| Crystal | System | Method | Remark | Result |
|---|---|---|---|---|
| amorphous InGaZnO4 of low density (5.53 g/cm³) | Zn atom (bonded to 4 O; 3.46 Å from the defect) at an O vacancy holding one H (charge +1; as H on metal; the missing O was bonded to 2 In and 1 Zn; nearest metals In at 1.9 Å, In at 2.0 Å, In at 3.2 Å, Zn at 3.4 Å and In at 3.4 Å) | LAK on r2SCAN geometries | such values missed their lab check; a learned potential made the glass; includes a lasting rearrangement of the glass | quadrupole coupling C_Q of ⁶⁷Zn -32.5 MHz |
| amorphous In-Ga-Zn-O (In:Ga:Zn = 5:1:6) | Zn atom (bonded to 4 O; 3.81 Å from the defect) at an O vacancy holding one H (charge -1; as H on metal; the missing O was bonded to 2 In and 2 Zn; nearest metals Zn at 1.9 Å, In at 2.1 Å, In at 2.1 Å, Zn at 2.5 Å and In at 3.2 Å) | HSE06 on r2SCAN geometries | such values missed their lab check; a learned potential made the glass; it may ionize in a larger cell; metals trap two of the electrons, and in HSE06 such forms are almost never as stable as charge +1; the sign means little, as η is near 1 | quadrupole coupling C_Q of ⁶⁷Zn -23.2 MHz |
| amorphous In-Ga-Zn-O (In:Ga:Zn = 3:1:2) | Zn atom (bonded to 4 O; 2.46 Å from the defect) at interstitial H (charge -1; as a hydroxyl; nearest metals Zn at 2.5 Å, Ga at 2.9 Å, In at 2.9 Å, Ga at 2.9 Å and In at 3.0 Å) | r2SCAN meta-GGA | such values missed their lab check; a learned potential made the glass; it may ionize in a larger cell; metals trap two of the electrons, and in HSE06 such forms are almost never as stable as charge +1 | quadrupole coupling C_Q of ⁶⁷Zn 24.4 MHz; field-gradient asymmetry η 0.77 |
| amorphous In-Ga-Zn-O (In:Ga:Zn = 1:1:4) | Zn atom (bonded to 4 O; 3.74 Å from the defect) at an O vacancy holding one H (charge -1; as H on metal; the missing O was bonded to 1 Ga and 2 Zn; nearest metals Zn at 1.6 Å, Zn at 1.7 Å, Zn at 2.1 Å, Zn at 2.2 Å and Zn at 3.3 Å) | LAK on r2SCAN geometries | such values missed their lab check; a learned potential made the glass; it may ionize in a larger cell; metals trap two of the electrons, and in HSE06 such forms are almost never as stable as charge +1; includes a lasting rearrangement of the glass | quadrupole coupling C_Q of ⁶⁷Zn -22.5 MHz |
| amorphous In-Ga-Zn-O (In:Ga:Zn = 1:1:2) | Zn atom (bonded to 4 O at 1.93 to 2.03 Å), pristine structure from quench run 3 | HSE06 on r2SCAN geometries | such values missed their lab check; a learned potential made the glass; the sign means little, as η is near 1 | quadrupole coupling C_Q of ⁶⁷Zn -15.8 MHz |
| amorphous Ga-Zn oxide (Ga:Zn = 1:2) | Zn atom (bonded to 4 O; 3.96 Å from the defect) at interstitial H (charge -1; as a hydroxyl; nearest metals Zn at 2.5 Å, Zn at 2.7 Å, Zn at 2.8 Å, Ga at 2.9 Å and Ga at 3.0 Å) | HSE06 on r2SCAN geometries | such values missed their lab check; a learned potential made the glass; it may ionize in a larger cell; metals trap two of the electrons, and in HSE06 such forms are almost never as stable as charge +1 | quadrupole coupling C_Q of ⁶⁷Zn 19.3 MHz |
| amorphous In-Ga-Zn-O (In:Ga:Zn = 2:1:3) | Zn atom (bonded to 4 O at 1.92 to 2.05 Å), pristine structure from quench run 1 | r2SCAN meta-GGA | such values missed their lab check; a learned potential made the glass | quadrupole coupling C_Q of ⁶⁷Zn 21.4 MHz; field-gradient asymmetry η 0.87 |
| amorphous In-Ga-Zn-O (In:Ga:Zn = 4:2:3) | Zn atom (bonded to 4 O; 3.90 Å from the defect) at an O vacancy (charge 0; the missing O was bonded to 3 In and 1 Zn; nearest metals In at 1.8 Å, Zn at 1.8 Å, In at 2.5 Å, In at 3.1 Å and Zn at 3.6 Å) | HSE06 on r2SCAN geometries | such values missed their lab check; a learned potential made the glass | quadrupole coupling C_Q of ⁶⁷Zn -21.5 MHz |
| amorphous In-Ga-Zn-O (In:Ga:Zn = 1:3:6) | Zn atom (bonded to 4 O at 1.94 to 2.06 Å), pristine structure from quench run 2 | HSE06 on r2SCAN geometries | such values missed their lab check; a learned potential made the glass | quadrupole coupling C_Q of ⁶⁷Zn 30.5 MHz |
| amorphous indium zinc oxide with an atomic In:Zn ratio of 1:5 | Zn atom (bonded to 4 O; 1.91 Å from the defect) at an O vacancy (charge +2; the missing O was bonded to 4 Zn; nearest metals Zn at 1.9 Å, Zn at 2.0 Å, Zn at 2.1 Å, Zn at 2.5 Å and Zn at 2.9 Å) | r2SCAN meta-GGA | such values missed their lab check; a learned potential made the glass | quadrupole coupling C_Q of ⁶⁷Zn 20.8 MHz; field-gradient asymmetry η 0.88 |
| amorphous gallium zinc oxide with an atomic Ga:Zn ratio of 1:1 | Zn atom (bonded to 4 O; 3.08 Å from the defect) at an O vacancy (charge +2; the missing O was bonded to 2 Ga and 1 Zn; nearest metals Ga at 1.9 Å, Ga at 2.0 Å, Zn at 2.2 Å, Zn at 3.1 Å and Ga at 3.2 Å) | LAK on r2SCAN geometries | such values missed their lab check; a learned potential made the glass; the sign means little, as η is near 1 | quadrupole coupling C_Q of ⁶⁷Zn -24.4 MHz |
| amorphous Ga-Zn oxide (Ga:Zn = 1:5) | Zn atom (bonded to 4 O; 2.56 Å from the defect) at interstitial H (charge +1; as a hydroxyl; nearest metals Zn at 2.4 Å, Zn at 2.4 Å, Zn at 2.6 Å, Zn at 2.8 Å and Zn at 2.8 Å) | r2SCAN meta-GGA | such values missed their lab check; a learned potential made the glass; includes a lasting rearrangement of the glass | quadrupole coupling C_Q of ⁶⁷Zn -22.1 MHz; field-gradient asymmetry η 0.52 |
| amorphous In-Zn oxide (In:Zn = 1:3) | Zn atom (bonded to 4 O; 3.50 Å from the defect) at an O vacancy holding one H (charge +1; as H on metal; the missing O was bonded to 1 In and 3 Zn; nearest metals In at 1.9 Å, Zn at 2.0 Å, Zn at 2.0 Å, Zn at 2.3 Å and Zn at 3.4 Å) | HSE06 on r2SCAN geometries | such values missed their lab check; a learned potential made the glass; includes a lasting rearrangement of the glass; the sign means little, as η is near 1 | quadrupole coupling C_Q of ⁶⁷Zn -10.1 MHz |
| amorphous In-Ga-Zn-O (In:Ga:Zn = 2:1:2) | Zn atom (neighbours O at 1.93, 2.01 and 2.03 Å; H at 1.67 Å; nearest metal Zn at 2.74 Å; 1.67 Å from the defect) at an O vacancy holding one H (charge +1; as H on metal; the missing O was bonded to 1 In, 1 Ga and 2 Zn; nearest metals Zn at 2.0 Å, Zn at 2.0 Å, Ga at 2.2 Å, In at 2.9 Å and Zn at 3.1 Å) | r2SCAN meta-GGA | such values missed their lab check; a learned potential made the glass; includes a lasting rearrangement of the glass | quadrupole coupling C_Q of ⁶⁷Zn 23.0 MHz; field-gradient asymmetry η 0.34 |
| amorphous In-Ga-Zn-O (In:Ga:Zn = 2:2:1) | Zn atom (bonded to 4 O; 3.98 Å from the defect) at interstitial H (charge +1; as a hydroxyl; nearest metals Ga at 2.5 Å, In at 2.7 Å, Ga at 2.8 Å, Zn at 2.8 Å and In at 2.9 Å) | LAK on r2SCAN geometries | such values missed their lab check; a learned potential made the glass | quadrupole coupling C_Q of ⁶⁷Zn -14.8 MHz |
| amorphous indium zinc oxide with an atomic In:Zn ratio of 1:2 | Zn atom (bonded to 4 O at 1.95 to 2.09 Å), pristine structure from quench run 1 | LAK on r2SCAN geometries | such values missed their lab check; a learned potential made the glass | quadrupole coupling C_Q of ⁶⁷Zn 11.8 MHz |
| amorphous In-Ga-Zn-O (In:Ga:Zn = 5:1:3) | Zn atom (bonded to 4 O at 1.91 to 2.20 Å), pristine structure from quench run 1 | HSE06 on r2SCAN geometries | such values missed their lab check; a learned potential made the glass | quadrupole coupling C_Q of ⁶⁷Zn 33.4 MHz |
| amorphous In-Zn oxide (In:Zn = 1:1) | Zn atom (bonded to 5 O; 2.58 Å from the defect) at interstitial H (charge -1; as a hydroxyl; nearest metals Zn at 2.5 Å, Zn at 2.5 Å, Zn at 2.6 Å, In at 2.6 Å and In at 2.6 Å) | r2SCAN meta-GGA | such values missed their lab check; a learned potential made the glass; metals trap two of the electrons, and in HSE06 such forms are almost never as stable as charge +1 | quadrupole coupling C_Q of ⁶⁷Zn -10.1 MHz; field-gradient asymmetry η 0.82 |
| amorphous In-Ga-Zn-O (In:Ga:Zn = 1:2:1) | Zn atom (bonded to 4 O; 3.41 Å from the defect) at an O vacancy (charge +2; the missing O was bonded to 1 In and 2 Ga; nearest metals In at 1.8 Å, Ga at 2.1 Å, Ga at 2.9 Å, Zn at 3.2 Å and Ga at 3.3 Å) | r2SCAN meta-GGA | such values missed their lab check; a learned potential made the glass | quadrupole coupling C_Q of ⁶⁷Zn 16.8 MHz; field-gradient asymmetry η 0.58 |